First-principles data

With RPBE//rev-vdW-DF2, we obtain for CH3CH2I* → C2H5* + I* on Rh(111) precovered with 9.9 F/nm² (supercell area of 1.01 nm²) (remark: not checked against measurements) a surface reaction energy ΔE, each adsorbate in its own cell of 0.23 eV.
With RPBE//r²SCAN+rVV10, we obtain for the reaction O-GaMe2* + H2O → O-GaMe(OH)* + CH4 (co-reactant's ligand exchange; following O-H* + GaMe3 → O-GaMe2* + CH4; the grafted Ga is bonded to one O and one OH of the surface) on hydroxylated α-Al2O3(0001) surface with 15.3 nm⁻² of bridging OH (cell area 1.37 nm²) (remark: not checked against measurements) a reaction energy from separated reactants to separated products of -0.83 eV, a reaction energy from separated reactants to separated products at the most favorable site found of -1.11 eV, a reaction energy from isolated reactants to adsorbed products (before desorption) of -0.71 eV and a desorption energy E_des of the gaseous product of -0.12 eV.
Calculations on dissolved Li in Ni2Si [Pnma] (rich limits set by the pure elements or spontaneous vacancies, ignoring other compounds) with optB86b-vdW on r²SCAN geometries (remark: the same calculation in r2SCAN missed its lab check) yield an equilibrium activation energy for diffusion by the Ni vacancy mechanism, relative to its most stable site (Ni-rich limit) of 3.48 eV and an activation energy for Ni-vacancy-mediated diffusion at equilibrium under Si-rich conditions, referenced to the most stable site of 1.56 eV.
Calculations on substitutional Ga on the Mg site in rocksalt MgO (charge 0, spin 1/2, about Oh symmetry, nucleus: Mg with 6 O at 2.10 to 2.11 Å, 2.99 Å from the atom with the most spin, mean of 12 alike) with r²SCAN on HSE06 geometries (remark: this charge is never the stable one; the isotropic part lacks core polarization) yield a ²⁵Mg isotropic hyperfine coupling constant of -0.90 MHz and a ²⁵Mg axial hyperfine parameter b (A∥ = a + 2b) of -0.08 MHz.
With r²SCAN+rVV10, we obtain for W(NtBu)2(NMe2)2 adsorbed on fluorinated bixbyite In2O3(111), with 3.4 bridging F per nm² (molecular adsorption, coverage 0.56 nm⁻²) (remark: a bond of the surface opens) a shortest adsorbate–surface W–O distance of 2.36 angstrom, a shortest adsorbate–surface N–In distance of 2.28 angstrom, a shortest adsorbate–surface W–F distance of 2.23 angstrom, a largest Δd(W-N) on adsorption of 0.155 angstrom, a largest Δd(C-N) on adsorption of 0.032 angstrom and a largest Δd(C-H) on adsorption of 0.010 angstrom.
Calculations on a C atom (in C9H21O3Ti; bonded to 3 H and C; one of 6 alike) of reacted Ti(OiPr)4 (split into C9H21O3Ti (on Mo and O) and C3H7O (on Mo)) on Mo(110), with half a layer of O in threefold hollows (2×1) (coverage 0.55 per nm²) with PBEsol ΔSCF on r²SCAN+rVV10 geometries (remark: its lab check passed, but had no case like this; other products may be lower) yield a BE(C 1s) relative to the Fermi edge with single-line experimental calibration of 284.63 eV.
With r²SCAN, we obtain for the Si→Ru substitution at the coincident-site-lattice interface of C54 TiSi2(001) and body-centered cubic Ta(110) (substituting for Si 1.5 Å from the interface plane, one solute atom per 1.18 nm², matched at 6:15 surface cells, rotated by 10.7°, Ta strained by 1.6% and 0.2%, with a the shortest axis and c the longest) (remark: not checked against measurements; an idealized interface, with no sites tried inside the Ta) a segregation energy relative to a substitutional site in bulk TiSi2 (negative = favorable segregation) of -1.57 eV.
With r²SCAN, we obtain for interstitial H in non-crystalline In-Ti oxide of metal ratio In:Ti = 5:1 (charge -1, as a hydroxyl whose O is bonded to Ti at 2.19 Å, In at 2.19 Å, In at 2.49 Å, In at 2.58 Å, with the next O 1.79 Å from H) (remark: a learned potential made the glass; this method's wavenumbers just missed their lab check) an O-H stretching mode frequency (harmonic) of 3515 cm-1, an O–H bond distance of 0.976 angstrom and a QB(H) of 0.58 e.
Calculations on an intermediate of the proton-transfer (protolysis) reaction IrClF5 + HCl → IrCl2F4 + HF in the gas phase (S = 3/2, reacting bonds limited to Ir-F (old) and H-F (new)) with ωB97X-D3(BJ) yield an entropy minus the summed entropies of the isolated reactants, all at 1 bar and 298 K of -114.3 J/(mol K), a d(F–Cl) of the additional bond between the reactants of 2.40 angstrom, a Mayer bond index of the additional F–Cl bond joining the two reactants of 0.17, a Hirshfeld charge of the first reactant fragment of -0.22 e and an excess of spin-up over spin-down electrons on the first reactant's atoms of 2.14.
With TASK on r²SCAN geometries, we obtain for Si3Ge (P-4m2) doped with tellurium to 3.8×10²⁰ cm⁻³ (3.12% of the germanium sites) (long-range-ordered alloy, regularly spaced neutral dopants, constrained to the pristine r2SCAN cell, no SO coupling) (remark: the same calculation in HSE06 missed its lab check) an optical effective mass along the c axis (undoped host, rigid bands, same electron concentration) of 0.404 m₀ and a rigid-band optical mass m*_opt perpendicular to c of the undoped crystal at matched electron density of 0.450 m₀.
With r²SCAN-D4/SMD//B3LYP-D4, we obtain for the wet-etch step in which aqueous OH⁻ breaks the Si-O bond of the SiO2 cluster model SiF3-OSi(OH)3 (no added explicit waters, c(etchant) = 1 mol dm⁻³, via an associative pathway) (remark: this method missed its lab check; the change with temperature is unreliable; with so few waters the barrier may be far off) a decadic logarithm of the Eyring–Polanyi rate per bond in s⁻¹ at 80 °C with etchant at 1 mol dm⁻³ of 0.7.
Calculations on yttrium-doped InP (F-43m) with a dopant concentration of 3.1×10²⁰ atoms/cm³ (1.56% of the indium replaced) (periodically repeated neutral impurity, at the pure host's r2SCAN+rVV10 lattice constants, SOC not included) with TASK on r²SCAN geometries (remark: not checked against measurements) yield an energy shift of the top of the valence band on doping, with the cores of the host atoms lined up of -0.028 eV, a Bloch character retained by the valence band edge of 98 %, a fraction of the valence band edge state on yttrium of 0.8 %, a doping-induced conduction band edge shift (aligned at the host cores) of 0.025 eV, a retained spectral weight at the conduction band minimum (CBM) of 97 % and an Y contribution to the conduction band minimum of 0.1 %.
Calculations on O-site vacancy in 1:1 Ga:Zn amorphous oxide (cation atomic ratio) (simulation cell of 162 atoms, sample ID 4) with HSE06 (relaxed in HSE06) + transition-state theory with r²SCAN prefactors (remark: a learned potential made the glass; not checked against measurements; corrected for the glass's own relaxation) yield a log₁₀(D₀ / cm² s⁻¹) for charge state +2, 100–400 °C of -1.6.
With harmonic transition-state theory on optB88-vdW//rev-vdW-DF2, we obtain for the reaction Si3H8* → SiH3SiH2* + SiH3* on Si-terminated C54-TiSi2(111) precovered with 5.9 I per nm² (1.36 nm² cell) (remark: the same calculation in rev-vdW-DF2 missed its lab check on clean surfaces' barriers; the layer rearranges into a higher form than its reference, and a lower one may exist; the surface itself rearranges; the layer has a lower arrangement that the search missed) a log10(k_rev/s⁻¹) at 300 °C, per site at unit coverages of -0.8.
With ωB97M-V/SMD//B3LYP-D4, we obtain for the first intermediate in the aqueous cleavage of the Ge-Si bond of Ge(OH)2-Si on an edge of a ten-atom cage cut from silicon and capped with H, as on a (100) face, with Si elsewhere (a cluster model of SiGe) by F⁻ (3 further explicit waters, etchant at 1 mol/L, associative path; at this point: adduct) a bond order (Wiberg) of the Ge–Si linkage to the departing fragment of 0.92, a net atomic charge of the germanium centre from intrinsic atomic orbitals of 0.93 e, an IAO charge on the leaving Si of 0.04 e and a WBI of the newly formed Ge–F bond of 0.27.
Calculations on gaseous Cr(CO)4 (name: tetracarbonylchromium) with CCSD(T)//ωB97X-D3(BJ) (remark: a large triples correction; a ground state's spin is unsure) yield an adiabatic IP of 7.12 eV.
Calculations on H2O2-mediated Ge–O bond scission in the GeO2 model cluster Ge(OGeH3)(OH)2-OGeH3 in water without cleavage of the etchant's O–O bond (3 additional explicit water molecules, 1 M etchant, associative mechanism) with B3LYP-D4/C-PCM (remark: this method missed its lab check) yield a free energy difference at 25 °C between the two points that fix the ωB97M-V barrier (upper minus lower) of 53.5 kJ/mol.
Calculations on the loss of NiPr2 from BH2(NiPr2) to give BH2 in the gas phase with PBE0-D3(BJ)//ωB97X-D3(BJ) (remark: not checked against measurements) yield a bond dissociation energy at 0 K of 5.43 eV.
With r²SCAN, we obtain for the Ge–Se complex (Ge(Si)–Se(Si)) in diamond cubic Si [Fd-3m, cubic] (total spin moment of 0 μB in the +2 charge state and 1 μB in the +1 charge state) (remark: such barriers missed their lab check, and real ones can be far lower) a Marcus electron-capture barrier, q = +2 of 2.50 eV, an Eb,p (classical, CC diagram, q = +1 before capture) of 0.43 eV and a Marcus hole-capture barrier, q = +1 of 0.43 eV.
With ωB97M-V without VV10//ωB97X-D3(BJ), we obtain for gaseous CoCp(vtms) (name: (cyclopentadienyl)(vinyltrimethylsilane)cobalt) a net dipole moment of 1.13 D.
With HSE06 on r²SCAN+rVV10 geometries, we obtain for zinc blende GaN with Li on 8.33% of the cation sites and P on 8.33% of the cation sites (stress-free, one quasi-random Ga40Li4P4N48 cell) (remark: not checked against measurements) a valence band edge relative to the wurtzite VBM, with levels aligned at the anions of 0.42 eV and a LUMO level relative to the wurtzite phase's LUMO, aligned at the anions of 0.37 eV.
Calculations on polar orthorhombic (Pca21) ZrO2 with Sr on 6.25% of the cation sites and W on 6.25% of the cation sites (stress-free, one quasi-random Zr28Sr2W2O64 cell, uniform polarization reversal with the polar and spacer layers swapping roles) with HSE06 on r²SCAN+rVV10 geometries (remark: not checked against measurements) yield a transition-state energy for polarization switching, relative to the initial polar state of 15.7 meV per formula unit.
Calculations on a shorted thin-film capacitor of wurtzite-structured Al0.75Y0.25N(0001) with Hf-terminated HfN(111) as top and bottom electrodes (abrupt single-domain model, film of 8 cation layers, zigzag-chain ordering of the minority cation, NaCl-type HfN coherently strained to the film, at the interface where P points from the film into the electrode) with r²SCAN+rVV10 (remark: not checked against measurements) yield an areal density of contacts between nitrogen in the film and hafnium in the electrode of 2.7 per nm², a minimum d(N–Hf) across the interface (film N, electrode Hf) of 2.41 angstrom, a mean interfacial bond length between film N and electrode Hf of 2.41 angstrom, an areal density of contacts between aluminum in the film and hafnium in the electrode of 24.2 per nm², a minimum d(Al–Hf) across the interface (film Al, electrode Hf) of 2.95 angstrom and a mean interfacial bond length between film Al and electrode Hf of 3.06 angstrom.
Calculations on the transition state for diffusion of Cl into the Mo/Si-terminated tetragonal MoSi2(110) surface (chlorine at 1.9 atoms/nm², between the lowest-energy surface site and the lowest-energy site 2.15–4.3 Å deep) with rev-vdW-DF2 (remark: the saddle leads to a state with a displaced host atom) yield a Cl local-mode frequency, lower of two normal to the migration path, host frozen of 298 cm-1 and a Cl local vibrational mode (LVM) frequency, higher of two normal to the migration path, host frozen of 350 cm-1.